Calculated properties

RPBE on r2SCAN geometries predicts that Pd_Hf substitutional defect in amorphous Hf41Si11N48 (mean over sites) (remark: not checked against measurements; a learned potential made the glass; other atoms move most in some hops; some hops don't start from their lowest state; only 1 site gave a value; sites were chosen for an easy hop of the host's atom) has an E_a(vacancy hop) − E_a(Hf self-hop), from barrier difference minus vacancy binding of -0.21 eV.